crystal	symmetry	functional	surface V_Te formation energy [eV]
SrEr2Te4	P2/m	r²SCAN+rVV10	4.12